Simulation summary

hexagonal U<sub>2</sub>NiHgSn<sub>2</sub> (P-6m2); PBEsol; density of states N(E) averaged over approximately E<sub>F</sub> ± 0.2 eV: 1.513 states/eV per atom; spin polarisation in the vicinity of the Fermi level: 34.02 %; largest local spin magnetic moment μ<sub>spin</sub>: 1.819 Bohr magnetons
Cu5SnSi (P4/mmm); PBEsol+D3; theoretical E<sub>g</sub>: 0.00 eV
monoclinic V<sub>2</sub>Sn<sub>2</sub>S<sub>5</sub>Se<sub>3</sub> (Pm); r2SCAN+D3(BJ); theoretical E<sub>g</sub>: 0.00 eV
orthorhombic Sr<sub>4</sub>AuCd<sub>3</sub> (Pmm2); r2SCAN; K<sub>0</sub>: 28 GPa